r2SCAN gives W on the Ti site (WTi) (8-fold site) in Ti$_5$Sb$_3$ [P6$_3$/mcm, No. 193] (substitution level 1/20) a lattice parameter a of 8.037 Å, a lattice parameter c of 5.420 Å, a mean distance between the dopant and its 8 nearest neighbours of 2.816 Å and a volume change per atom of -0.184 %.